First-principles data

* baddeleyite-type hafnium(IV) oxide, Te incorporated on the O sublattice, on O bonded to 3 Hf at 2.08 Å on average, magnetization 1 μB per cell at charge +3 and 0 μB per cell at charge +2, not the lowest-energy form at charge +3: DD-r²SCAN (remark: it has rearranged away from the named sites; one charge is never the lowest (negative U); such values missed their lab check) relaxation energy in charge state +3, from the equilibrium geometry of charge state +2 0.99 eV, HR factor, q = +3, starting at the q = +2 geometry 25, effective phonon energy ħΩ in charge state +3, along the +3/+2 configuration coordinate 33 meV, relaxation energy in charge state +2, from the equilibrium geometry of charge state +3 1.04 eV, HR factor, q = +2, starting at the q = +3 geometry 27, effective phonon energy ħΩ in charge state +2, along the +3/+2 configuration coordinate 32 meV